r²SCAN+rVV10 run on Cs5AuP2 [R-3m] finished: magnetic moment per atom = 0.0 μB/atom
r2SCAN run on Ag5H2F12 [P2_1/c] (remark: the magnetic order is undecided) finished: magnetic moment per atom = 0.1 μB/atom
r2SCAN run on CoPS [Pmn21] finished: magnetic moment per atom = 0.0 μB/atom
r²SCAN+U run on Mn7O12 [P-1] finished: magnetic moment per atom = 0.0 μB/atom
r2SCAN run on Li2TiCl5 [P2/m] finished: magnetic moment per atom = 0.0 μB/atom
HSE06 run on AgYTe2 [R-3m] finished: magnetic moment per atom = 0.0 μB/atom
PBE run on Ti3Os2Cu2 [I4/mmm] finished: magnetic moment per atom = 0.0 μB/atom
r2SCAN run on ScFe3C2 [P6/mmm] (remark: the magnetic order is undecided) finished: magnetic moment per atom = 0.4 μB/atom
r2SCAN run on K2Sr2W3O12 [C2] finished: magnetic moment per atom = 0.0 μB/atom
r²SCAN+rVV10 run on tetragonal LiYO2 [I4_1/amd] finished: magnetic moment per atom = 0.0 μB/atom
r²SCAN+U+rVV10 run on PdCrCl6 [P2/c] finished: magnetic moment per atom = 0.0 μB/atom
PBE run on CrV2O6 [P4_2/mnm] finished: magnetic moment per atom = 0.4 μB/atom